First-principles data

- sublimation Ti2(thd)2(OiPr)6(s) → Ti2(thd)2(OiPr)6(g), molecular crystal, space group P-1, 1 formula unit per primitive cell, hypothetical packing copied from the Hf analogue, an ordered model of a disordered crystal: rev-vdW-DF2 (remark: this method missed its lab check on differences between like compounds; probably too high, as the crystal has no thermal expansion or disorder; a very soft mode may overstate the entropy and pressure) sublimation entropy at 298 K and 1 bar 306 J/(mol K)
- solid Mn(C5H4I)(CO)3 (C5H4I has SMILES Ic1cc[cH-]c1), molecular crystal, space group P212121, 4 formula units per primitive cell: rev-vdW-DF2 (remark: this method missed its lab check on differences between like compounds; probably too high, as the crystal has no thermal expansion or disorder; a very soft mode may overstate the entropy and pressure) sublimation entropy at 298 K and 1 bar 214 J/(mol K)
- solid Pt(C8H8F6NO2)2 (C8H8F6NO2 has SMILES COCCN=C(C=C([O-])C(F)(F)F)C(F)(F)F), molecular crystal, space group P-1, 2 formula units per primitive cell, hypothetical packing copied from the Pd analogue, an ordered model of a disordered crystal: rev-vdW-DF2 (remark: this method missed its lab check on differences between like compounds; probably too high, as the crystal has no thermal expansion or disorder) sublimation entropy at 298 K and 1 bar 280 J/(mol K)
- solid C15H39N4SbSi3 (SMILES C[Si](C)(C)[N]1CCN2CC[N]([Si](C)(C)C)[Sb]1[N]([Si](C)(C)C)CC2), molecular crystal, space group R-3, 2 formula units per primitive cell: rev-vdW-DF2 (remark: this method missed its lab check on differences between like compounds; probably too high, as the crystal has no thermal expansion or disorder) sublimation entropy at 298 K and 1 bar 255 J/(mol K)